We ran r2SCAN ΔSCF on r2SCAN+rVV10 geometries on a surface O atom (bonded to 2 H and Zn; donating an H bond to Br, donating an H bond to O; 0.6 Å above the adsorbate-free surface's top heavy atom) beside reacted HBr (split into Br (on Zn) and H (on O)) on hydroxylated wurtzite ZnO(0001), with 5.6 bridging OH per nm² (coverage 0.92 per nm²) (remark: its lab check passed, but had no case like this; the slab has an unscreened polarization field; other products may be lower) and found that its final-state (screening) part of the O 1s shift (relative to the substrate's own line) is 1.75 eV.